rev-vdW-DF2 predicts that a Co dopant on a Ni site in NiAs-type nickel(II) telluride in P6_3/mmc ((0001)-oriented, in-plane biaxial strain of +0.5%, 1 of 16 sites doped) (remark: doubtful: it includes the strain energy of another functional's geometry) has a ΔE_sub of 0.21 eV.
DFT (PBE) predicts that the (010) zirconium titanate surface in P2_12_12 (7.7 Å slab) has a specific surface energy of 1.12 J m⁻².
DFT-LDA gives Al3GaSb4 in P-43m an enthalpy of mixing ΔH_mix from the F-43m end members AlSb and GaSb of 2.643 meV/atom.
DFT (PBE) gives NaKTe in Pnma an E_f of -1.01 eV per atom.